amorphous oxide of Ga and Zn in the atomic ratio 1:1, Zn atom (bonded to 4 O at 1.94 to 2.11 Å), defect-free quenched configuration #6 by HSE06 on r2SCAN geometries (remark: such values missed their lab check; a learned potential made the glass; the sign means little, as η is near 1) => quadrupole coupling C_Q of ⁶⁷Zn -21.7 MHz
amorphous oxide of Ga and Zn in the atomic ratio 1:2, Zn atom (bonded to 4 O; 3.40 Å from the defect) at interstitial H (charge -1; as a hydroxyl; nearest metals Zn at 2.4 Å, Zn at 2.4 Å, Zn at 2.4 Å, Zn at 2.7 Å and Ga at 2.9 Å) by r²SCAN (remark: such values missed their lab check; a learned potential made the glass; it may ionize in a larger cell; metals trap two of the electrons, and in HSE06 such forms are almost never as stable as charge +1; includes a lasting rearrangement of the glass) => quadrupole coupling C_Q of ⁶⁷Zn 14.2 MHz, field-gradient asymmetry η 0.60
amorphous In-Zn oxide (In:Zn = 1:5), Zn atom (bonded to 4 O at 1.94 to 2.04 Å) (the higher in coupling of 2 such), defect-free, quenched sample 3 by HSE06 on r2SCAN geometries (remark: such values missed their lab check; a learned potential made the glass) => quadrupole coupling C_Q of ⁶⁷Zn 24.0 MHz
InGaZnO4 (amorphous, quench rate = 3 K/ps), Zn atom (bonded to 4 O at 1.94 to 2.09 Å), defect-free quenched configuration #6 by HSE06 on r2SCAN geometries (remark: such values missed their lab check; a learned potential made the glass; the sign means little, as η is near 1) => quadrupole coupling C_Q of ⁶⁷Zn -12.5 MHz
amorphous oxide of Ga and Zn in the atomic ratio 1:5, Zn atom (bonded to 4 O; 2.56 Å from the defect) at interstitial H (charge +1; as a hydroxyl; nearest metals Zn at 2.4 Å, Zn at 2.6 Å, Zn at 3.1 Å, Ga at 3.1 Å and Zn at 3.1 Å) by r²SCAN (remark: such values missed their lab check; a learned potential made the glass) => quadrupole coupling C_Q of ⁶⁷Zn 17.2 MHz, field-gradient asymmetry η 0.60
amorphous In-Zn oxide (In:Zn = 1:2), Zn atom (bonded to 4 O at 1.98 to 2.04 Å) (the lower in coupling of 2 such), defect-free, quenched sample 7 by HSE06 on r2SCAN geometries (remark: such values missed their lab check; a learned potential made the glass) => quadrupole coupling C_Q of ⁶⁷Zn -14.8 MHz
amorphous oxide of In and Zn in the atomic ratio 2:1, Zn atom (bonded to 4 O; to 5 O without the defect; 3.87 Å from the defect) at an O vacancy (charge +2; the missing O was bonded to 1 In and 3 Zn; nearest metals Zn at 1.9 Å, Zn at 2.3 Å, Zn at 2.4 Å, In at 2.5 Å and In at 3.3 Å) by LAK on r2SCAN geometries (remark: such values missed their lab check; a learned potential made the glass) => quadrupole coupling C_Q of ⁶⁷Zn -23.8 MHz
amorphous phase of In-Ga-Zn-O with 1:1:2 cation stoichiometry, Zn atom (bonded to 4 O; 3.52 Å from the defect) at an O vacancy (charge 0; the missing O was bonded to 1 In, 1 Ga and 2 Zn; nearest metals Zn at 1.8 Å, In at 1.9 Å, Zn at 1.9 Å, Ga at 2.5 Å and Zn at 3.4 Å) by LAK on r2SCAN geometries (remark: such values missed their lab check; a learned potential made the glass; the sign means little, as η is near 1) => quadrupole coupling C_Q of ⁶⁷Zn -12.5 MHz